DFT results

formula  symmetry  system  theory  work function [eV]
Sr-Ga-In compound SrGa2In2  Imm2  (010) surface, 4.9-Å-thick slab  DFT (PBE)  3.82
rhombohedral MoB2(11-20)  -  9.1-Å-thick slab  PBE+rVV10L  4.94